Computed values

| Compound | Space group | Theory | Result |
|---|---|---|---|
| Ca<sub>3</sub>PtAl<sub>3</sub>Ge<sub>2</sub> | P-62m | DFT (r2SCAN) | average Bader charge of Ca 1.34 e; average Bader charge of Pt -3.56 e; average Bader charge of Al 1.23 e; average Bader charge of Ge -2.08 e |
| Ag<sub>5</sub>Au<sub>6</sub>Ge | Immm | DFT (r2SCAN) | calculated band gap with SOC 0.00 eV |
| AgCd<sub>2</sub>GaSe<sub>2</sub>S<sub>2</sub> | Pm | r2SCAN+rVV10 | Re ε<sub>r</sub> at 633 nm wavelength 7.3; imaginary part of the dielectric constant at a wavelength of 633 nm 1.6 |
| CaPd<sub>2</sub>Al | P6<sub>3</sub>/mmc | DFT (r2SCAN) | ε<sub>2</sub> at 0.5 eV excluding the intraband (Drude) term 85; ε<sub>2</sub> at 0.75 eV excluding the intraband (Drude) term 27; ε<sub>2</sub> at 1 eV excluding the intraband (Drude) term 9.3; ε<sub>2</sub> at 1.25 eV excluding the intraband (Drude) term 4.6; ε<sub>2</sub> at 1.5 eV excluding the intraband (Drude) term 3.4; ε<sub>2</sub> at 2 eV excluding the intraband (Drude) term 3.8 |